Q: What does v2-sregTM give for hexagonal nickel germanide Ni<sub>2</sub>Ge (P6<sub>3</sub>/mmc) (ε_[11-20] = -0.8%, uniaxial)?
A: The calculated band-gap energy is 0.00 eV.